We ran rev-vdW-DF2 on 2L H-WTe2 (parallel, AbA BcB) (anion positions in capital letters, lowest atomic plane first) (remark: not checked against measurements) and found that its electrostatic potential step (vacuum above minus below) is -56.3 mV, its interlayer shear mode of rigid layers is 14.1 cm-1, its interlayer breathing mode of rigid layers is 22.0 cm-1, its splitting of the top two valence bands at K is 71 meV and its mean electrostatic potential at the upper layer's atoms minus the lower's is -53.8 mV.